Simulation summary

crystal & system & method & remark & result \\
\hline
C at the Si site near the SiO$_{2}$/polar 4H-SiC interfaces, model no. 3 & Si-face (0001) 4H-SiC/a-SiO$_{2}$ interface 1, site 1.7 Å into the SiO$_{2}$, bonded to 4 O & HSE06 & one site in one model; shallow levels aren't counted & lowest-energy charge state throughout the 4H-SiC gap 0.00 e \\
layered hexagonal (held flat) AlN with Mg on 25% of the cation sites and Zr on 25% of the cation sites, with the dopants filling adjacent basal planes in turn & stress-free, Al24Mg12Zr12N48 cell & r2SCAN+rVV10 & - & mean net Bader charge of Mg 1.71 e; mean net Bader charge of Zr 2.30 e; mean net Bader charge of Al 2.50 e; mean net Bader charge of N -2.25 e \\